P-3m1 La2O2Se(0001) on Pbcn MgTe2O5(010)
functional: r²SCAN+rVV10 with HSE06 band edges
valence band lineup (La2O2Se measured from MgTe2O5): 1.16 eV
conduction band lineup (La2O2Se measured from MgTe2O5): 1.15 eV

AlP(100) [F-43m]/GaP(100) [F-43m] interface, lattice match 2
functional: r²SCAN+rVV10 with HSE06 band edges
valence band lineup (AlP measured from GaP): -0.67 eV
experimental value: the interface of AlP with GaP (zincblende): valence band offset = 0.55 eV (GaP's edge is the higher)

ZnSiAs2(110) [I-42d]/AlP(110) [F-43m] interface
functional: r²SCAN+rVV10 with HSE06 band edges
remark: not checked against measurements
valence band lineup (ZnSiAs2 measured from AlP): 1.04 eV
conduction band lineup (ZnSiAs2 measured from AlP): 0.47 eV

InGaAs2(100) [P-4m2] [zincblende (110)]/AlGaAs2(112) [P-4m2] [zincblende (110)] interface, lattice match 4
functional: hybrid DFT (HSE06)
remark: not checked against measurements
valence band lineup (InGaAs2 measured from AlGaAs2): 0.39 eV
conduction band lineup (InGaAs2 measured from AlGaAs2): -0.79 eV

C2/c CaGa4O7(20-1) on P-3m1 BaMg2P2(0001)
functional: r²SCAN+rVV10 with HSE06 band edges
valence band lineup (CaGa4O7 measured from BaMg2P2): -3.17 eV
conduction band lineup (CaGa4O7 measured from BaMg2P2): -0.44 eV

SrHfO3(010) [Pnma]/MgO(100) [Fm-3m] interface
functional: r²SCAN+rVV10 with HSE06 band edges
valence band lineup (SrHfO3 measured from MgO): -0.28 eV
conduction band lineup (SrHfO3 measured from MgO): -1.23 eV

AlInP2(100) [P-4m2] [zincblende (110)]/InGaAs2(112) [P-4m2] [zincblende (110)] interface, lattice match 3
functional: r²SCAN+rVV10 with dielectric-dependent hybrid r²SCAN band edges
remark: not checked against measurements
valence band lineup (AlInP2 measured from InGaAs2): -0.86 eV
conduction band lineup (AlInP2 measured from InGaAs2): 0.92 eV

RuTe2(100) [Pa-3]/SiC(110) [F-43m] interface
functional: r²SCAN+rVV10 with HSE06 band edges
valence band lineup (RuTe2 measured from SiC): 0.58 eV
conduction band lineup (RuTe2 measured from SiC): -0.95 eV

ZnGa2S4(100) [I-4]/Rh2O3(100) [Pbcn] interface
functional: r²SCAN+rVV10 with HSE06 band edges
valence band lineup (ZnGa2S4 measured from Rh2O3): 0.08 eV
conduction band lineup (ZnGa2S4 measured from Rh2O3): 1.08 eV

Rh2S3(010) [Pbcn]/As2Se3(010) [P21/c] interface
functional: r²SCAN+rVV10 with HSE06 band edges
valence band lineup (Rh2S3 measured from As2Se3): 0.07 eV
conduction band lineup (Rh2S3 measured from As2Se3): -0.75 eV

Se(10-10) [P3121]/GaPO4(0001) [P3121] interface
functional: r²SCAN+rVV10 with HSE06 band edges
valence band lineup (Se measured from GaPO4): 2.06 eV
conduction band lineup (Se measured from GaPO4): -3.08 eV

P63mc GaN(11-20) on F-43m GaP(100)
functional: r²SCAN+rVV10 with HSE06 band edges
valence band lineup (GaN measured from GaP): -0.88 eV
conduction band lineup (GaN measured from GaP): 0.11 eV

Te(10-10) [P3121]/Ca4Sb2O(001) [I4/mmm] interface
functional: r²SCAN+rVV10 with HSE06 band edges
valence band lineup (Te measured from Ca4Sb2O): 0.05 eV
conduction band lineup (Te measured from Ca4Sb2O): -0.90 eV

R-3m SnSb2Te4(0001) on C2/c ZrMo2O8(20-1)
functional: r²SCAN+rVV10 with HSE06 band edges
valence band lineup (SnSb2Te4 measured from ZrMo2O8): 3.78 eV
conduction band lineup (SnSb2Te4 measured from ZrMo2O8): -0.33 eV

F-43m ZnSe(100) on F-43m GaAs(100), fit 2
functional: r²SCAN+rVV10 with HSE06 band edges
valence band lineup (ZnSe measured from GaAs): -0.61 eV
experimental value: the interface of GaAs with ZnSe: valence band offset = 1 eV (in size, film, (001) face, Ga-rich interface, Ga/As XPS intensity ratio 1.5)

Ba2ZrO4(001) [I4/mmm]/CaSnF6(11-20) [R-3] interface
functional: r²SCAN+rVV10 with HSE06 band edges
valence band lineup (Ba2ZrO4 measured from CaSnF6): 5.87 eV
conduction band lineup (Ba2ZrO4 measured from CaSnF6): 2.51 eV

InGaAs2(001) [P-4m2] [zincblende (100)]/ZnGeAs2(100) [I-42d] interface, lattice match 3
functional: hybrid DFT (HSE06)
remark: not checked against measurements
valence band lineup (InGaAs2 measured from ZnGeAs2): -0.03 eV
conduction band lineup (InGaAs2 measured from ZnGeAs2): -0.49 eV

PbTe(100) [Fm-3m]/Li2CN2(101) [I4/mmm] interface
functional: r²SCAN+rVV10 with HSE06 band edges
valence band lineup (PbTe measured from Li2CN2): 1.17 eV

Pnma Sr2Ge(100) on P63mc AlN(10-10)
functional: r²SCAN+rVV10 with HSE06 band edges
valence band lineup (Sr2Ge measured from AlN): 3.34 eV
conduction band lineup (Sr2Ge measured from AlN): -1.52 eV

F-43m CdTe(110) on Cc Ga2Se3(010)
functional: r²SCAN+rVV10 with HSE06 band edges
valence band lineup (CdTe measured from Ga2Se3): 0.03 eV
conduction band lineup (CdTe measured from Ga2Se3): -0.74 eV

AgI(110) [F-43m]/HgCdTe2(100) [P-4m2] [zincblende (110)] interface, lattice match 2
functional: r²SCAN+rVV10 with dielectric-dependent hybrid r²SCAN band edges
remark: not checked against measurements
valence band lineup (AgI measured from HgCdTe2): -0.96 eV
conduction band lineup (AgI measured from HgCdTe2): 1.51 eV

CrN(100) [Fm-3m]/AlGaAs2(100) [P-4m2] [zincblende (110)] interface
functional: r²SCAN+rVV10 with HSE06 band edges
valence band lineup (CrN measured from AlGaAs2): -0.71 eV
conduction band lineup (CrN measured from AlGaAs2): -0.84 eV

AlAs(110) [F-43m]/GeO2(110) [P42/mnm] interface
functional: r²SCAN+rVV10 with HSE06 band edges
valence band lineup (AlAs measured from GeO2): 1.98 eV
conduction band lineup (AlAs measured from GeO2): 0.21 eV

I-42m Cu2CdGeTe4(001) on Pbam PbZrO3(001)
functional: r²SCAN+rVV10 with HSE06 band edges
valence band lineup (Cu2CdGeTe4 measured from PbZrO3): 1.38 eV
conduction band lineup (Cu2CdGeTe4 measured from PbZrO3): -1.63 eV

Zr3GeO8(001) [I-42m]/BaTiF6(10-10) [R-3m] interface
functional: r²SCAN+rVV10 with HSE06 band edges
valence band lineup (Zr3GeO8 measured from BaTiF6): 2.09 eV
conduction band lineup (Zr3GeO8 measured from BaTiF6): 1.17 eV

I-42d MgGeAs2(001) on C2/m Ga2O3(100)
functional: r²SCAN+rVV10 with HSE06 band edges
valence band lineup (MgGeAs2 measured from Ga2O3): 2.96 eV
conduction band lineup (MgGeAs2 measured from Ga2O3): 0.31 eV

F-43m GaSb(100) on I-42d ZnSnAs2(100), fit 3
functional: r²SCAN+rVV10 with dielectric-dependent hybrid r²SCAN band edges
remark: not checked against measurements
valence band lineup (GaSb measured from ZnSnAs2): 0.33 eV
conduction band lineup (GaSb measured from ZnSnAs2): 0.27 eV

La3TaO7(001) [Cmcm]/Si3N4(10-10) [P31c] interface
functional: r²SCAN+rVV10 with HSE06 band edges
valence band lineup (La3TaO7 measured from Si3N4): -1.46 eV
conduction band lineup (La3TaO7 measured from Si3N4): -2.67 eV

ZnSe(110) [F-43m]/K3As(0001) [P63/mmc] interface
functional: r²SCAN+rVV10 with HSE06 band edges
valence band lineup (ZnSe measured from K3As): -2.10 eV
conduction band lineup (ZnSe measured from K3As): -0.48 eV

GaTe(20-1) [C2/m]/Sr2NI(10-14) [R-3m] interface
functional: r²SCAN+rVV10 with HSE06 band edges
valence band lineup (GaTe measured from Sr2NI): -0.58 eV
conduction band lineup (GaTe measured from Sr2NI): -1.73 eV

GeO2(110) [P42/mnm]/Ba2HfS4(110) [I4/mmm] interface
functional: r²SCAN+rVV10 with HSE06 band edges
valence band lineup (GeO2 measured from Ba2HfS4): -2.71 eV
conduction band lineup (GeO2 measured from Ba2HfS4): -0.58 eV

AgAlS2(101) [I-42d]/CuAlSe2(101) [I-42d] interface
functional: hybrid DFT (HSE06)
remark: not checked against measurements
valence band lineup (AgAlS2 measured from CuAlSe2): -1.06 eV
conduction band lineup (AgAlS2 measured from CuAlSe2): -0.18 eV